Within r²SCAN, Sr6CdHf(BO3)6 in R-3 is found to have a hafnium electric field gradient (Vzz) of 7.58 ×10²¹ V/m², an EFG asymmetry (Hf) of 0.00, a Hf NQCC (absolute value) of 618 MHz, a highest Hf NQR frequency of 132 MHz, a boron electric field gradient (Vzz) of 2.68 ×10²¹ V/m² and an EFG asymmetry (B) of 0.34.
ScRhGe in Pnma, #62 was studied in r²SCAN, where its germanium electric field gradient (Vzz) equals 4.87 ×10²¹ V/m², its EFG asymmetry (Ge) equals 0.40, its Ge NQCC (absolute value) equals 23.1 MHz and its highest Ge NQR frequency equals 3.80 MHz.
Within r2SCAN+rVV10, BiGa₂AlSe₆ in C2/c, #15 is found to have a bismuth electric field gradient (Vzz) of 8.93 ×10²¹ V/m², an EFG asymmetry (Bi) of 0.04, a Bi NQCC (absolute value) of 91.1 MHz, a highest Bi NQR frequency of 15.2 MHz, a gallium electric field gradient (Vzz) of -6.52 ×10²¹ V/m² and an EFG asymmetry (Ga) of 0.31.
Within r2SCAN+rVV10, C₁₂H₁₂ClCuN₄O₄S₄ in P-1, #2 is found to have a copper electric field gradient (Vzz) of 0.53 ×10²¹ V/m², an EFG asymmetry (Cu) of 0.92, a Cu NQCC (absolute value) of 2.80 MHz, a highest Cu NQR frequency of 1.58 MHz, a chlorine electric field gradient (Vzz) of 0.25 ×10²¹ V/m² and an EFG asymmetry (Cl) of 0.61.
Within r²SCAN, LaVSn₃ in P6₃/mmc, #194 is found to have a lanthanum electric field gradient (Vzz) of -2.43 ×10²¹ V/m², an EFG asymmetry (La) of 0.00, a La NQCC (absolute value) of 12.1 MHz, a highest La NQR frequency of 2.59 MHz, a vanadium electric field gradient (Vzz) of -1.45 ×10²¹ V/m² and an EFG asymmetry (V) of 0.00.
CsAcMo₂O₇ in P4/mmm, #123 was studied in r2SCAN+U, where its molybdenum electric field gradient (Vzz) equals 6.27 ×10²¹ V/m², its EFG asymmetry (Mo) equals 0.00, its Mo NQCC (absolute value) equals 3.33 MHz and its highest Mo NQR frequency equals 1.00 MHz.
Ni₂(SeO₃)(SeO₄) in Cm, #8 was studied in r2SCAN+U+rVV10, where its nickel electric field gradient (Vzz) equals 2.13 ×10²¹ V/m², its EFG asymmetry (Ni) equals 0.49, its Ni NQCC (absolute value) equals 8.34 MHz and its highest Ni NQR frequency equals 4.34 MHz.
Within r²SCAN, Sr₇SnN₆ in Pbcn, #60 is found to have a tin electric field gradient (Vzz) of 2.34 ×10²¹ V/m² and an EFG asymmetry (Sn) of 0.10.
YNiRhGe2 in P4/nmm was studied in r²SCAN, where its yttrium electric field gradient (Vzz) equals 0.19 ×10²¹ V/m², its EFG asymmetry (Y) equals 0.00, its rhodium electric field gradient (Vzz) equals 1.57 ×10²¹ V/m², its EFG asymmetry (Rh) equals 0.00, its nickel electric field gradient (Vzz) equals -1.45 ×10²¹ V/m² and its EFG asymmetry (Ni) equals 0.00.
Within r2SCAN+rVV10, C18H15ClN4O2 in P-1 is found to have a chlorine electric field gradient (Vzz) of -1.52 ×10²¹ V/m², an EFG asymmetry (Cl) of 0.97, a Cl NQCC (absolute value) of 2.99 MHz and a highest Cl NQR frequency of 1.72 MHz.
Within r²SCAN, ScMg₂In₅ in I4/mmm, #139 is found to have a scandium electric field gradient (Vzz) of -0.59 ×10²¹ V/m², an EFG asymmetry (Sc) of 0.00, a Sc NQCC (absolute value) of 3.13 MHz, a highest Sc NQR frequency of 0.670 MHz, a magnesium electric field gradient (Vzz) of 0.79 ×10²¹ V/m² and an EFG asymmetry (Mg) of 0.51.
Within r2SCAN+rVV10, C₅H₁₂MgN₂O₉ in P-1, #2 is found to have a magnesium electric field gradient (Vzz) of 0.81 ×10²¹ V/m², an EFG asymmetry (Mg) of 0.40, a Mg NQCC (absolute value) of 3.92 MHz and a highest Mg NQR frequency of 1.14 MHz.